{"compound": "bare m-HfO2(-111) surface", "system": "surface Hf atom (bonded to 6 O and H, and to C of the adsorbate; 1.5 Å below the adsorbate-free surface's top heavy atom) beside intact adsorbed ZrCp(NMe2)3, coverage = 0.76/nm2", "method": "PBEsol ΔSCF on r2SCAN+rVV10 geometries", "remark": "its lab check passed, but had no case like this; less sure for a transition metal in a compound", "Hf 4f7/2 core-level shift with respect to the substrate line [eV]": -0.01}
{"compound": "MgZn7Se8", "space_group": "F-43m", "system": "Mo(i), atomically ordered alloy", "method": "DFT-r2SCAN", "distance between Mo and its nearest neighbor Se in the +3 charge state [Å]": 2.71, "distance between Mo and its nearest neighbor Zn in the +2 charge state [Å]": 2.62, "distance between Mo and its nearest neighbor Zn in the +1 charge state [Å]": 2.59, "distance between Mo and its nearest neighbor Zn in the 0 charge state [Å]": 2.57}
{"compound": "IrAl", "space_group": "Pm-3m", "system": "Rh migration by the vacancy mechanism, on Ir's site, paired with a vacancy of Ir", "method": "PBEsol on r2SCAN geometries", "remark": "the same calculation in r2SCAN missed its lab check; an upper bound", "Q at fixed vacancy concentration [eV]": 4.83}
{"compound": "amorphous GaZnO_x (Ga/Zn = 5/1)", "system": "Ga atom (bonded to 4 O and 1 H; to 5 O without the defect; 1.99 Å from the defect) at an O vacancy holding two H (charge +2; as one H on metal and a hydroxyl; the missing O was bonded to 3 Ga; nearest metals Ga at 1.8 Å, Ga at 2.0 Å, Ga at 2.2 Å, Ga at 3.1 Å and Zn at 3.6 Å)", "method": "LAK on r2SCAN geometries", "remark": "such values missed their lab check; a learned potential made the glass", "quadrupole interaction constant C_Q of the ⁷¹Ga nucleus [MHz]": -18.5}
{"compound": "beta-Ga2O3", "system": "V(O)–Ca(Ga), with the O site 3-coordinated by Ga (⟨d⟩ = 1.91 Å) and the Ga site 6-coordinated by O (⟨d⟩ = 2.00 Å), net spin moment 0 μ_B at q = +1, 1 μ_B at q = 0", "method": "HISS", "remark": "one charge is never the lowest (negative U); such values missed their lab check", "energy released on relaxing charge state +1 from the equilibrium geometry of charge state 0 to its own [eV]": 2.14}
{"compound": "otherwise clean GaP(110)", "system": "reaction CH3* + H* → CH4(g) (recombinative desorption) at two top atoms that face each other across a trough (Ga-CH3 and P-H), 1.25 nm² cell", "method": "HSE06-D3(BJ)//r2SCAN+rVV10", "remark": "its k-points omit Γ, so the gap may be too wide", "calculated E_gap (thin slab, incl. surface states, before reaction) [eV]": 2.24, "energy of the slab's highest occupied state with respect to vacuum prior to reaction [eV]": -5.83, "lowest unoccupied orbital energy of the unreacted slab on the vacuum scale [eV]": -3.59, "calculated E_gap (thin slab, incl. surface states, TS) [eV]": 2.29, "calculated E_gap (thin slab, incl. surface states, after reaction, any gas product removed) [eV]": 2.34, "E_HOMO − E_vac of the slab after the reaction step with any gaseous product removed [eV]": -6.03}
{"compound": "charge-compensated Tm-doped tetragonal Hf0.5Zr0.5O2 (P42/nmc) with Tm on 6.25% of cation sites and vacancies on 1.56% of O sites", "system": "relaxed lattice parameters and positions (zero stress), one Hf15Zr15Tm2O63 SQS, no configurational averaging", "method": "r2SCAN+rVV10", "⟨Z*⟩ of Tm [e]": 3.96, "⟨Z*⟩ of Hf [e]": 5.28, "⟨Z*⟩ of Zr [e]": 5.39, "⟨Z*⟩ of O [e]": -2.67}
{"compound": "the reaction ScBr3* + Si* → ScBr2* + SiBr* on Sc/Si-terminated ScSi(010) (axes c < a < b)", "method": "optB88-vdW//rev-vdW-DF2", "remark": "this method puts whole depositions too far uphill; an adsorbate has partly split", "reaction energy with each species adsorbed separately [eV]": 1.63}
{"compound": "RuH(PF3)2 adsorbed on Ru/Si-terminated CsCl-type RuSi(110) precovered with 12.3 Si per nm²", "system": "0.97 nm² cell", "method": "r2SCAN+rVV10//rev-vdW-DF2", "remark": "the same calculation in rev-vdW-DF2 missed its lab check on clean surfaces; the surface itself rearranges", "formation energy w.r.t. Ru(s) + HF(g) + PH3(g) + H2(g) [eV]": -6.38, "adsorption energy difference from the bare surface (positive if weaker) [eV]": -0.61}
{"compound": "tetragonal GeO2", "system": "Co(Ge), spin magnetic moments of 1 and 0 μB in charge states 0 and -1, respectively", "method": "DFT-HSE06", "remark": "such values missed their lab check", "energy released on relaxing charge state 0 from the equilibrium geometry of charge state -1 to its own [eV]": 0.71, "Huang-Rhys parameter for charge state 0, from the relaxed geometry of charge state -1": 9.4, "ħω_eff, charge state q = 0, along the 0/-1 configuration coordinate [meV]": 66, "energy released on relaxing charge state -1 from the equilibrium geometry of charge state 0 to its own [eV]": 0.72, "Huang-Rhys parameter for charge state -1, from the relaxed geometry of charge state 0": 9.4, "ħω_eff, charge state q = -1, along the 0/-1 configuration coordinate [meV]": 68}
{"compound": "θ-Al2O3", "system": "V(O)–Ga(Al), charge +1, spin 1/2, on the Al site with 4 O at a mean 1.77 Å and the O site with 3 Al at a mean 1.83 Å, about Cs symmetry, nucleus: O with 4 Al at 1.85 to 2.00 Å, 4.05 Å from the atom with the most spin", "method": "PBEsol on HSE06 geometries", "remark": "this charge is never the stable one", "¹⁷O isotropic hyperfine coupling constant [MHz]": -13.3, "¹⁷O anisotropic HFCC A_aniso (A∥ = A_iso + 2A_aniso) [MHz]": -2.24, "local spin population from Voronoi analysis [electrons]": 0.018}
{"compound": "amorphous InGaO_x (In/Ga = 1/2)", "system": "random atom, in the absence of defects", "method": "LAK ΔSCF on r2SCAN geometries", "remark": "not checked against measurements; a learned potential made the glass", "avg. ΔBE(Ga 2p) (16 sites, vs. mean Ga BE of the defect-free film) [eV]": -0.12, "Ga 2p binding energy minus its mean over Ga atoms in the defect-free film, lowest of 16 sites [eV]": -0.53, "Ga 2p core-level binding energy shift relative to the Ga average in the defect-free film (maximum over 16 sites) [eV]": 0.33, "1σ scatter in ΔEB(Ga 2p) over 16 sites [eV]": 0.25, "mean Ga 2p binding energy of the 7 sites bound to 4 O minus that of all Ga atoms in the defect-free film [eV]": -0.17, "mean Ga 2p binding energy of the 8 sites bound to 5 O minus that of all Ga atoms in the defect-free film [eV]": -0.08}
{"compound": "polar o-phase (Pca21) Hf0.5Zr0.5O2 containing uncompensated O vacancies at a site concentration of 1.56%", "system": "(001) film, +2% biaxial strain, Hf16Zr16O63 SQS cell, homogeneous polarization switching with polar and spacer layers interchanged", "method": "DFT-PBEsol", "remark": "the same calculation in r2SCAN+rVV10 missed its lab check; real films switch at far lower fields", "Ec (intrinsic, max. path slope, forward) [MV/cm]": 26.8, "Ec (intrinsic, max. path slope, backward) [MV/cm]": 21.8}
{"compound": "wz-AlN:Ca,Zr with 8.33% Ca and 8.33% Zr as percentages of all cation sites", "system": "(0001) film, εxx = εyy = +3%, single SQS cell (Al40Ca4Zr4N48), lowest unconstrained switching pathway found, 48 f.u. switched", "method": "DFT (LDA)", "remark": "not checked against measurements", "ferroelectric switching barrier [meV per formula unit]": 57.5}
{"compound": "a-InGaZnO4 (6.9 OH/nm²)", "system": "band of the rock of CH3 bonded to C (mixed with the C-C stretch of CH3 bonded to C; the 3rd highest in wavenumber of 3 such; 2 modes per cell) at the reacting site after the step O-AlMe(OiPr)* + H2O → O-Al(OH)(OiPr)* + CH4 (earlier: AlMe2(OiPr) monomer binds at O-H and loses Me as CH4), 1.2 nm² surface cell", "method": "r2SCAN+rVV10", "remark": "one small patch, and a learned potential made the glass; the product may have lower forms", "assigned motion's contribution to the vibrational band [%]": 73}
{"compound": "isolated slab with 8 metal-atom layers built from bulk P42/nmc ZrO2 in the (112) orientation", "system": "Miller indices referred to a 3.6 × 3.6 × 5.2 Å cell, 3 NH3 adsorbed per 37 Å² surface cell on each side", "method": "PBEsol on r2SCAN+rVV10 geometries", "remark": "not checked against measurements; the bare film is only metastable; it may have no barrier to the lower form; only metastable", "adsorption energy per NH3 relative to the bare film (negative if favorable) [eV]": -0.976}
{"compound": "perovskite BaTiO3 with 3 Ba replaced by La and 3 Ti by Al in a supercell of 8 formula units", "system": "one quasirandom supercell, relaxed to zero stress, Cm, pseudocubic axes chosen so that a ≤ b ≤ c", "method": "PBEsol on r2SCAN+rVV10 geometries", "remark": "not checked against measurements", "⟨Z*aa⟩ of O [e]": -2.89, "average Z*bb(O) [e]": -2.95, "mean Born effective charge Z*cc of O [e]": -2.95}
{"compound": "elementary step CH3OH* → CH2OH* + H* on Br-covered Mo(321) with 6.3 preadsorbed Br atoms per nm²", "system": "supercell area of 1.11 nm²", "method": "r2SCAN+rVV10//rev-vdW-DF2", "remark": "the same calculation in rev-vdW-DF2 missed its lab check on clean surfaces' barriers; the layer rearranges into a higher form than its reference, and a lower one may exist", "forward activation barrier from the adsorbed reactant [eV]": 1.15, "activation barrier for the back reaction starting from separately adsorbed products [eV]": 1.13, "change in apparent activation energy relative to the clean surface, both measured from the gas phase [eV]": 0.70}
{"compound": "one Pb atom on free-standing monolayer 1H-WSe2 with a vacancy of one W and three of its Se neighbours (cut from the upper face)", "system": "where it lands from below", "method": "r2SCAN+rVV10", "remark": "this method missed its lab check", "z − z_mid, with z_mid the mid-plane of the sheet [Å]": -2.79}
{"compound": "reaction Hf(NH3)CpCl2* → Hf(NH2)CpCl2* + H* on Hf/N-terminated HfN(100)", "method": "rev-vdW-DF2", "remark": "the barrier may be too low, as DFT didn't follow the whole path", "stretched N-H bond length in the TS geometry (bond breaking) [Å]": 1.34, "ν‡ (magnitude of the imaginary frequency, fixed slab) [cm-1]": 1284, "Q_ads^TS (Bader, net) [e]": -0.64, "zero-point vibrational energy correction to the forward reaction barrier [eV]": -0.18}
{"compound": "Hf2Si2O5N2 glass", "system": "reaction Hf-O + NH3 → Hf-NH2 + H-O of one molecule with one Hf-O bond, for cleavage of one typical 2.33 Å bond between the attacked Hf center with 5 O and 2 N ligands and a leaving O shared by 1 Si and 2 Hf at 87 and 108 degrees to that bond", "method": "PBE0-D3(BJ) on r2SCAN+rVV10 geometries", "remark": "barely checked against measurements; a learned potential made the glass; other bonds change too; probably about 0.2 eV too low, to judge by coupled cluster on molecules; the search is unsure in glasses with a metal; includes the molecule's move from another atom, where it may react more easily; the attacked bond doesn't fully break", "transition-state energy above the molecule's lowest state beside the bond [eV]": 1.48}
{"compound": "TiAl3", "space_group": "I4/mmm", "system": "Cd(Al), most stable of the symmetry-inequivalent sites, chemical-potential limits from the pure elements or the onset of spontaneous vacancies, other compounds neglected", "method": "RPBE on r2SCAN geometries", "remark": "not checked against measurements", "Cd impurity formation energy in the Ti-rich limit, referenced to bulk Cd [eV]": 0.64, "Cd impurity formation energy in the Al-rich limit, referenced to bulk Cd [eV]": 1.16}
{"compound": "the reaction Al(N(CH3)2)* + H* → Al* + HN(CH3)2* on Al-terminated D023-ZrAl3(110)", "method": "r2SCAN+rVV10//rev-vdW-DF2", "remark": "this method puts whole depositions too far uphill", "reaction energy with each species adsorbed separately [eV]": 0.07}
{"compound": "Q³ α-cristobalite SiO2(101) surface (4.9 SiOH nm⁻²)", "system": "band of the torsion of OH bonded to Si (mixed with the torsion of OH bonded to B; one mode per cell) at the reacting site before the step B-O-H* + HfCl4 → B-O-HfCl3* + HCl (earlier: BCl3 binds at O-H and loses Cl as HCl, then H2O replaces the grafted group's Cl with OH, releasing HCl (twice)), 1.6 nm² surface cell", "method": "DFT-PBEsol", "remark": "such values missed their lab check in r2SCAN+rVV10", "harmonic normal-mode frequency [cm-1]": 573}
{"compound": "amorphous InZnO_x (In/Zn = 2/1)", "system": "Zn atom (bonded to 5 O; 3.59 Å from the defect) at interstitial H (charge -1; as H on metal; nearest metals Zn at 1.7 Å, In at 1.9 Å, In at 2.7 Å, In at 3.1 Å and In at 3.2 Å)", "method": "LAK on r2SCAN geometries", "remark": "such values missed their lab check; a learned potential made the glass; usually not the lowest form at this charge", "⁶⁷Zn quadrupolar coupling constant C_Q [MHz]": 12.4}
{"compound": "single sulfur atom on the (100) face of platinum", "method": "DFT-PBEsol", "remark": "the same calculation in r2SCAN+rVV10 missed its lab check on barriers", "lowest hopping diffusion barrier [eV]": 1.024}
{"compound": "amorphous indium gallium zinc oxide with an atomic ratio of In:Ga:Zn = 2:1:2", "system": "Zn atom (bonded to 4 O; 3.59 Å from the defect) at an O vacancy with one H 2.9 Å away (charge -1; as H on metal; the missing O was bonded to 2 Ga and 1 Zn; the metals nearest to the vacant site are In at 2.1 Å, In at 2.1 Å, Zn at 2.2 Å, Zn at 3.3 Å and Ga at 3.4 Å)", "method": "LAK on r2SCAN geometries", "remark": "such values missed their lab check; a learned potential made the glass; it may ionize in a larger cell; metals trap two of the electrons, and in HSE06 such forms are almost never as stable as charge +1; includes a lasting rearrangement of the glass", "⁶⁷Zn quadrupolar coupling constant C_Q [MHz]": 16.4}
{"compound": "bare rhodium (111) substrate", "system": "band of the rock of CH3 bonded to Al and Rh (the lower in wavenumber of 2 such; one mode per cell) at the reacting site after the step AlMe3 → AlMe2* + Me*, 1.0 nm² surface cell", "method": "r2SCAN+rVV10", "remark": "not checked against measurements; the product may have lower forms", "absolute IR intensity A per cell (E-field perpendicular to the surface) [km/mol]": 1.6}
{"compound": "MgF2 surface with (110) orientation", "system": "ligand transfer F* + Ga(CH3)3 → CH3* + GaF(CH3)2, which hands CH3 to a top Mg atom (originally bonded to 5 F), 1.58 nm² supercell", "method": "ωB97M-V//r2SCAN+rVV10", "remark": "r2SCAN+rVV10 missed its lab check on barriers; a lower path may exist; no saddle was found; the ligand ends on another atom", "Ea from the adsorbed state [eV]": 2.64}
{"compound": "thallium-doped Si3Ge (P-4m2) containing 3.8×10²⁰ cm⁻³ of substitutional Tl_Ge (3.12% of that sublattice)", "system": "ordered alloy phase, periodic dopants in the neutral charge state, undoped r2SCAN lattice vectors, spin-orbit effects omitted", "method": "TASK on r2SCAN geometries", "remark": "not checked against measurements", "number of delocalised holes introduced per dopant": 1}
{"compound": "reaction SiH3Cl* → SiH2Cl* + H* on Ni-terminated δ-Ni2Si(100) (axes b < a < c) precovered with 13.4 Si per nm²", "system": "supercell area of 1.05 nm²", "method": "optB88-vdW//rev-vdW-DF2", "remark": "not checked against measurements; the surface itself rearranges", "reaction energy with each species adsorbed separately [eV]": -1.20}
{"compound": "gaseous Hf(OEt)4", "system": "name: tetraethoxohafnium", "method": "binary-encounter-Bethe (BEB) theory on G0W0 levels//ωB97X-D3(BJ)", "remark": "not checked against measurements", "Maxwellian EII rate coefficient at kT_e = 2 eV [m³/s]": 7.2e-16, "Maxwellian EII rate coefficient at kT_e = 3 eV [m³/s]": 6.3e-15, "Maxwellian EII rate coefficient at kT_e = 5 eV [m³/s]": 4.3e-14, "Maxwellian EII rate coefficient at kT_e = 10 eV [m³/s]": 2.3e-13}